Mg6SiO8 (space group Fm-3m) by DFT-r2SCAN => lattice contribution to the thermal conductivity along a at room temperature (Boltzmann transport, r2SCAN functional) 17.00 W m-1 K-1, component of the lattice thermal conductivity tensor along b at room temperature (DFT-r2SCAN, BTE) 17.00 W m-1 K-1, lattice thermal conductivity along the c axis at room temperature (BTE, r2SCAN) 17.00 W m-1 K-1, κ-weighted median phonon MFP (r2SCAN, BTE, 300 K) 41.8 nm, mean κ_lat at room temperature with no phonon–isotope scattering (r2SCAN phonon BTE) 17.57 W m-1 K-1, Γ_4ph/Γ_total of heat-carrying phonons at room temperature (r2SCAN, BTE) 3.1 %
ordered AgGaSe0.5S1.5 (20-1) surface (space group C2) by DFT-r2SCAN => E_surf 0.4 J/m^2
Ba3Si4P6 (space group P21/m) by r2SCAN+rVV10 => K_0 58 GPa
CaZnOS (space group P63mc), temperature: 300, grain: 20, mass of: Ca, mass: 150.0 by Boltzmann equation in r2SCAN, with Ca's mass set to 150 => Tr(κ_ph)/3 at room temperature from the phonon Boltzmann equation at the r2SCAN level, with one atomic species assigned a different mass 6.59 W m-1 K-1, maximum directional κ_L at room temperature from the r2SCAN phonon Boltzmann transport equation with one element's mass modified 6.92 W m-1 K-1, lowest directional κ_L at room temperature (r2SCAN, phonon BTE, mass of one element altered) 5.92 W m-1 K-1, r2SCAN-BTE phonon thermal conductivity anisotropy factor (highest/lowest direction) at room temperature after changing the atomic mass of one element 1.17, orientationally averaged lattice thermal conductivity κ_l at room temperature with monoisotopic elements and mass substitution on one species (Peierls–Boltzmann equation, r2SCAN) 6.76 W m-1 K-1, r²SCAN BTE mode-averaged phonon linewidth normalized by frequency at room temperature with mass substitution on one element 1.48 %
BaRh2Ga2 (space group Fddd) by DFT-r2SCAN => calculated band gap 0.0 eV
CdZnSi2As4 (space group I-4), (102) surface by r2SCAN+rVV10 => E_surf 0.8 J/m^2
ScRh6P4 (space group P-6) by r2SCAN+rVV10 => E_form -1.0 eV atom⁻¹
Li3As (space group P63/mmc) by HSE06+D3 => magnetization M 0.0 μ_B/atom
Zn2TaN3 (space group Cmc21) by DFT-HSE06 => static relative permittivity 12
Zr5C4N (space group R-3m) by r2SCAN, harmonic => max. phonon freq. (r2SCAN) 673 cm⁻¹, ω_min at cell-doubling q-points (r2SCAN, negative if imaginary) 59 cm⁻¹, r2SCAN upper-to-lower edge frequency ratio of the lowest phonon band gap (1 if no gap) 1.079
Sr3(BO3)P (space group P63/mmc), temperature: 300, mass of: Sr, mass: 40.1 by Boltzmann equation in r2SCAN, with Sr's mass set to 40.1 => Tr(κ_ph)/3 at room temperature from the phonon Boltzmann equation at the r2SCAN level, with one atomic species assigned a different mass 4.24 W m-1 K-1, maximum directional κ_L at room temperature from the r2SCAN phonon Boltzmann transport equation with one element's mass modified 4.47 W m-1 K-1, lowest directional κ_L at room temperature (r2SCAN, phonon BTE, mass of one element altered) 3.77 W m-1 K-1, r2SCAN-BTE phonon thermal conductivity anisotropy factor (highest/lowest direction) at room temperature after changing the atomic mass of one element 1.19, orientationally averaged lattice thermal conductivity κ_l at room temperature with monoisotopic elements and mass substitution on one species (Peierls–Boltzmann equation, r2SCAN) 4.27 W m-1 K-1, r²SCAN BTE mode-averaged phonon linewidth normalized by frequency at room temperature with mass substitution on one element 1.47 %
CoAsS (space group Pmn21) by DFT-r2SCAN => magnetization M 0.0 μ_B/atom
ZnBeO2 (space group I-42d), temperature: 300, bands: hse06, carriers: electrons, doping: 19 by perturbation theory (r2SCAN) => ε_∞ (AMSET input) 3.6
alpha-Na2UO4 by DFT-r2SCAN => high-frequency relative permittivity 3.58, lowest zone-center optical phonon frequency 58 cm⁻¹, max. Gamma-point phonon frequency (incl. LO/TO splitting) 795 cm⁻¹
Ru2CuAl3 (space group P-3m1) by DFT-r2SCAN => magnetization M 0.0 μ_B/atom
Sr2ZnS3 (space group Pnma) by r2SCAN's bands fitted to HSE06's (with spin-orbit coupling) => E_g of the adopted band structure in HSE06 with spin-orbit interaction 3.32 eV